DFT results

compound & space group & theory & remark & result \\
\hline
RhNi$_2$Zn$_3$ & P4/mmm, tetragonal & DFT-PBEsol & - & elastic constant C33 246.6 GPa; elastic constant C44 116.7 GPa; Drude plasma energy (mean over directions) 4.821 eV; Drude plasma energy (in the basal plane) 5.095 eV; Drude plasma energy (along c) 4.220 eV; resistivity times mean free path, ρλ (mean over directions) 12.70 10⁻¹⁶ Ω m² \\
Ta$_3$Mo$_4$ & R3m, rhombohedral & DFT-PBEsol & - & elastic constant C33 353.8 GPa; elastic constant C44 122.8 GPa; Poisson's ratio (Hill average) 0.318; longitudinal speed of sound in a polycrystal 5.353 km/s; transverse speed of sound in a polycrystal 2.764 km/s; elastic Debye temperature 364.2 K \\
KAu$_2$P$_2$ & I4/mmm, tetragonal & DFT-PBEsol & - & elastic constant C33 129.2 GPa; elastic constant C44 35.11 GPa; Drude plasma energy (mean over directions) 4.456 eV; Drude plasma energy (in the basal plane) 4.034 eV; Drude plasma energy (along c) 5.199 eV; resistivity times mean free path, ρλ (mean over directions) 19.40 10⁻¹⁶ Ω m² \\
TiSi2Se6 & P-31m & HISS & - & elastic constant C33 142.0 GPa; elastic constant C44 60.92 GPa; Poisson's ratio (Hill average) 0.263; longitudinal speed of sound in a polycrystal 5.643 km/s; transverse speed of sound in a polycrystal 3.202 km/s; elastic Debye temperature 390.2 K \\
CdZn$_3$S$_3$Te & P3m1, trigonal & DFT-PBEsol & - & elastic constant C33 121.6 GPa; elastic constant C44 20.59 GPa; Poisson's ratio (Hill average) 0.326; longitudinal speed of sound in a polycrystal 4.458 km/s; transverse speed of sound in a polycrystal 2.267 km/s; elastic Debye temperature 267.3 K \\
LaTiPt$_2$Ge$_2$ & P-3m1, trigonal & hybrid DFT (HSE06) & - & elastic constant C33 172.1 GPa; elastic constant C44 44.35 GPa; Poisson's ratio (Hill average) 0.329; longitudinal speed of sound in a polycrystal 4.388 km/s; transverse speed of sound in a polycrystal 2.215 km/s; elastic Debye temperature 276.9 K \\
YZr$_2$N$_3$ & P-3m1, trigonal & HISS & - & elastic constant C33 469.1 GPa; elastic constant C44 184.5 GPa; Poisson's ratio (Hill average) 0.216; longitudinal speed of sound in a polycrystal 8.324 km/s; transverse speed of sound in a polycrystal 5.007 km/s; elastic Debye temperature 709.7 K \\
NiHfN2 & I41/amd & DFT-PBEsol & not the ground state; doubtful & elastic constant C33 428.5 GPa; elastic constant C44 72.18 GPa; Poisson's ratio (Hill average) 0.350; longitudinal speed of sound in a polycrystal 5.932 km/s; transverse speed of sound in a polycrystal 2.850 km/s; elastic Debye temperature 440.9 K \\
CaTiGa & P4/nmm & hybrid DFT (HSE06) & - & elastic constant C33 70.65 GPa; elastic constant C44 25.64 GPa; Poisson's ratio (Hill average) 0.255; longitudinal speed of sound in a polycrystal 5.003 km/s; transverse speed of sound in a polycrystal 2.870 km/s; elastic Debye temperature 332.0 K \\
Sb$_2$S$_2$Te & R-3m, rhombohedral & rev-vdW-DF2 & - & elastic constant C33 38.45 GPa; elastic constant C44 26.94 GPa; Poisson's ratio (Hill average) 0.239 \\
CaZrO$_3$ (calcium zirconate) & R-3, rhombohedral & hybrid DFT (HSE06) & - & elastic constant C33 181.1 GPa; elastic constant C44 58.04 GPa; Poisson's ratio (Hill average) 0.298; longitudinal speed of sound in a polycrystal 7.138 km/s; transverse speed of sound in a polycrystal 3.829 km/s; elastic Debye temperature 532.8 K \\
HfV$_3$P$_2$ & I4mm, tetragonal & hybrid DFT (HSE06) & - & elastic constant C33 384.6 GPa; elastic constant C44 108.6 GPa; Poisson's ratio (Hill average) 0.321 \\